Computed values

Task: estimate the MACE-MPA-0 (machine-learned potential) result for MnBSi (space group P21/m).
Answer: average volume per atom 10.1 Å³/atom